Computed values

4H-CSi (P63mc, hexagonal), Ir_C, 4H polytype, quasi-cubic (k) C site, charge +1, no free-carrier scattering, averaged over directions by PBEsol (partly with r2SCAN force constants) + T-matrix and Boltzmann transport (remark: the same calculation in r2SCAN missed its lab check on dopants that give free carriers; the defect's scattering is probably a little low; from a small supercell, whose images affect the defect strongly) => defect concentration at which κ_latt(300 K) is 10% below its defect-free value 1.7e+18 cm^-3, defect concentration at which κ_latt(300 K) is 50% below its defect-free value 3.3e+19 cm^-3
cubic diamond (C), Li_i, charge -1, no free-carrier scattering by r2SCAN + T-matrix and Boltzmann transport (remark: this method missed its lab check on dopants that give free carriers) => defect concentration at which κ_latt(300 K) is 10% below its defect-free value 2.7e+18 cm^-3, defect concentration at which κ_latt(300 K) is 50% below its defect-free value 4e+19 cm^-3
zinc-blende InP (F-43m), Sb on In's site, charge +1, 1 unpaired electron, no free-carrier scattering by PBEsol (partly with r2SCAN force constants) + T-matrix and Boltzmann transport (remark: the same calculation in r2SCAN missed its lab check on dopants that give free carriers; the defect's scattering is probably a little low; leaves out scattering by the defect's spin or reorientation; from a small supercell, whose images affect the defect strongly) => defect concentration at which κ_latt(300 K) is 10% below its defect-free value 1.8e+18 cm^-3, defect concentration at which κ_latt(300 K) is 50% below its defect-free value 4.6e+19 cm^-3